When MoH2Cp2 adsorbed on Mo(111) is calculated with detailed balance with unit sticking on RPBE//rev-vdW-DF2 (remark: the same calculation in rev-vdW-DF2 missed its lab check on binding energies; an adsorbate's ring lies on the surface, and has nearly left its metal; some starts fell apart, so it may be short-lived), the log10 of the thermal desorption rate constant k_des in s⁻¹ at 200 °C is -13.1, the log10 of the thermal desorption rate constant k_des in s⁻¹ at 300 °C is -7.7 and the log10 of the thermal desorption rate constant k_des in s⁻¹ at 400 °C is -4.0.
When an In atom (bonded to 6 O; 3.23 Å from the defect) at interstitial H (charge -1; as a hydroxyl; nearest metals Ga at 2.4 Å, Ga at 2.5 Å, Ga at 2.7 Å, Ga at 2.8 Å and In at 3.2 Å) in amorphous InGaO_x (In/Ga = 1/2) is calculated with r²SCAN (remark: not checked against measurements; a learned potential made the glass; it may ionize in a larger cell; metals trap two of the electrons, and in HSE06 such forms are almost never as stable as charge +1; without the cell's charged background, about 0.2 eV higher per unit of positive charge; with the core hole its sign may differ), the initial-state In 1s core-level binding energy shift relative to the In average in the defect-free film is -0.28 eV and the initial-state In 1s core-level shift (CLS) from the same atom's binding energy in the pristine structure is 0.11 eV.
When a Sb_2O≡Ga• centre near the interface of Al2O3 on Ga-terminated GaSb(001) (0.2 Å into the GaSb from interface 1, the upper cation-terminated (001) face of GaSb against Al2O3, total charge 0, reaction: Ga• + H2O → Ga-OH + H) is calculated with r2SCAN+rVV10 (remark: one path at one site in one model; more than one step, with one saddle converged; the released atom ends up bonded, not free; the reactants have a lower arrangement; not checked against measurements), the barrier for the forward reaction is 0.42 eV.
When Os on Ga's site in wurtzite GaN (P63mc) (charge 0, spin 1/2, about Cs symmetry) is calculated with DD-PBE0 on HSE06 geometries, the total gallium spin population is 0.11 electrons, the total nitrogen spin population is 0.28 electrons and the total osmium spin population is 0.62 electrons.
We ran rev-vdW-DF2 on RuCl4(ads) on C2H5-precovered Ru(0001) with a C2H5 areal density of 4.9 × 10^14 cm⁻² (1.02 nm² cell) (remark: this method missed its lab check on clean surfaces; the layer rearranges into a higher form than its reference, and a lower one may exist; the layer has a lower arrangement that the search missed; the search may have missed a lower arrangement of the layer) and found that its E_ads (negative if bound) is -4.29 eV.
When acetone adsorbed on Si(111), with one H on each top Si atom (coverage 0.87 per nm², reacted: C3H7O (with H from the surface, on Si)) is calculated with HSE06-D3//r2SCAN+rVV10 (remark: not checked against measurements; other products may be lower), the reactive chemisorption energy, gas-phase reference (negative = exothermic) is -1.71 eV.
We ran DD-PBE0 on O_i in a-Ga-Zn-O (Ga:Zn = 2:1) (at a site where it rests at charge 0 as a peroxide ion, with O bonded to Ga at 1.90 Å, and O bonded to Zn at 2.05 Å, Zn at 2.08 Å, Ga at 2.19 Å) (remark: a learned potential made the glass; not checked against measurements, and a related check on crystals missed; one site in one model; includes a lasting rearrangement of the glass) and found that its transition level (0/2−) below E_c is 1.85 eV and its transition level (0/2−) above E_v is 2.66 eV.
We ran GGA-PBEsol on the band of the antisymmetric Si-O stretch of OH bonded to Si (one mode per cell) at the reacting site before the step (O)2Hf(NEtMe)2* + H2O → (O)2Hf(NEtMe)(OH)* + HNEtMe (earlier: Hf(NEtMe)4 binds at O-H and loses NEtMe as HNEtMe, then the grafted group loses NEtMe as HNEtMe to another O-H) on a-SiO2 (4.1 OH/nm²) (1.5 nm² cell) (remark: not checked against measurements; one small patch, and a learned potential made the glass; rough, from few k-points) and found that its per-cell infrared absorption intensity summed over x and y in the surface plane is 26 km/mol.
We ran r²SCAN on an O atom (bonded to 4 Zn; to 3 Zn without the defect; 3.15 Å from the defect) at an O vacancy holding one H (charge +1; as H on metal; the missing O was bonded to 2 Ga and 1 Zn; nearest metals Ga at 2.1 Å, Zn at 2.3 Å, Ga at 2.4 Å, Ga at 3.0 Å and Zn at 3.2 Å) in amorphous GaZnO_x (Ga/Zn = 1/2) (remark: not checked against measurements; a learned potential made the glass; includes a lasting rearrangement of the glass; without the cell's charged background, about 0.2 eV higher per unit of positive charge; with the core hole its sign may differ) and found that its initial-state O 1s core-level binding energy shift relative to the O average in the defect-free film is 0.33 eV and its initial-state O 1s core-level shift (CLS) from the same atom's binding energy in the pristine structure is 0.86 eV.
When the dissociation of adsorbed CH3CHCH2 into adsorbed CH2CHCH2 and H on Al(CH3)-precovered Al/Rh-terminated RhAl(110) (5.9 Al(CH3)/nm²) (1.01 nm² cell) is calculated with r2SCAN+rVV10//rev-vdW-DF2 (remark: the same calculation in rev-vdW-DF2 missed its lab check on clean surfaces' barriers; the layer rearranges into a higher form than its reference, and a lower one may exist), the activation energy (E_a) relative to the adsorbed reactant state is 2.53 eV and the saddle-point energy with respect to the gaseous reactant is 2.31 eV.
When an arsenic atom occupying an oxygen lattice site (As_O) in bixbyite indium sesquioxide (net spin 1 μB at charge +4 and 0 μB at charge +3) is calculated with r²SCAN (remark: it has rearranged away from the named sites; one charge is never the lowest (negative U); such energies were too low in their lab check), the vertical PL energy, conduction band electron captured by the defect at q = +4 is 0.16 eV.
We ran r2SCAN on r2SCAN+rVV10 geometries on a surface F atom (bonded to Hf; 0.4 Å below the adsorbate-free surface's top heavy atom) beside intact adsorbed N2H4 on fluorinated monoclinic HfO2(-111), with 18.3 F per nm² (coverage 0.76 per nm²) (remark: the surface is metastable, as it has a lower form; a bond of the surface opens) and found that its ground-state q_Bader(F) is -0.68 e and its net Bader charge of the core-ionized fluorine atom, core-hole charge included is 0.05 e.